Calculations on the VMoP2(10-10) surface [P-3m1] (5.4 Å thick) with PBEsol yield a density of states N(E) averaged over approximately E_F ± 0.2 eV of 0.702 states/eV per atom.